Computed values

We ran SevenNet-0 (machine-learned potential) on the (010) surface plane of ordered MgS0.5Se0.5 [Pmmn] (16.0 Å slab) and found that its surface formation energy is 0.27 J m⁻².
When the (100) surface plane of α-V2O5 (5.3 Å slab) is calculated with vdW-DF3-opt2 (remark: doubtful: it includes the strain energy of another functional's geometry), the surface formation energy is 0.41 J m⁻².
When the (001) surface plane of Ta2WO6 [P4_2/mnm] (8.5 Å slab) is calculated with HSE06 hybrid DFT (remark: doubtful: it includes the strain energy of another functional's geometry), the surface formation energy is 2.13 J m⁻².
When the (010) surface plane of Au5Ag4In2 [Pbam] (9.3 Å slab) is calculated with r2SCAN meta-GGA, the surface formation energy is 0.74 J m⁻².
We ran HISS+SOC on the (001) surface of Ba3Si2As4 [C2/c] (9.7 Å film) (remark: doubtful: it includes the strain energy of another functional's geometry) and found that its surface formation energy is 0.39 J m⁻².
When the (010) surface plane of PuCoC2 [Amm2] (6.7 Å slab) is calculated with PET-OMat-S (machine-learned potential), the surface formation energy is 2.21 J m⁻².
When the (11-20) surface of Zr2O [P-3m1] (4.9 Å film) is calculated with HSE12 (remark: doubtful: it includes the strain energy of another functional's geometry), the surface formation energy is 1.91 J m⁻².
When the (100) surface plane of Ba2CaReO6 [I4/m] (8.8 Å slab) is calculated with PET-OMAD-S (machine-learned potential), the surface formation energy is 0.95 J m⁻².
We ran DFT-LDA on the (110) surface plane of RhAuCu2 [P4/mmm] (3.9 Å slab) (remark: doubtful: it includes the strain energy of another functional's geometry) and found that its surface formation energy is 2.05 J m⁻².
When the (101) surface plane of V2Ir3Zn [P4/mmm] (10.7 Å slab) is calculated with HSE06 hybrid DFT (remark: doubtful: it includes the strain energy of another functional's geometry), the surface formation energy is 2.49 J m⁻².
When the (110) surface of CsK2Sb [Fm-3m] (9.1 Å film) is calculated with MACE-MPA-0 (machine-learned potential), the surface formation energy is 0.23 J m⁻².
We ran r2SCAN meta-GGA on the (11-20) surface plane of PtPd2Au [C2/m] (5.6 Å slab) and found that its surface formation energy is 1.73 J m⁻².
We ran DFT (PBEsol) on the (001) surface of Ta2WGe6 [C222] (20.1 Å film) and found that its surface formation energy is 1.76 J m⁻².
When the (100) surface of BeGeN2 [Pna21] (7.7 Å film) is calculated with DFT (PBEsol), the surface formation energy is 2.10 J m⁻².
When the (10-10) surface of Cr2Al [P-3m1] (14.1 Å film) is calculated with HISS (remark: doubtful: it includes the strain energy of another functional's geometry), the surface formation energy is 3.76 J m⁻².
When the (110) surface of MgRhPdZn [F-43m] (6.4 Å film) is calculated with PET-OMAD-S (machine-learned potential), the surface formation energy is 1.54 J m⁻².